Calculated properties

the reaction CH3OH* → CH3O* + H* on Mo(110) precovered with 1.7 PhEt per nm² (1.75 nm² cell, PhEt: ethylbenzene) was studied in harmonic transition-state theory on RPBE//rev-vdW-DF2 (remark: the search may have missed a lower arrangement of the layer; any barrier to entering the layer is left out), where its base-10 logarithm of the reaction probability per incident gas molecule at 300 °C, if not blocked by the layer equals -6.7.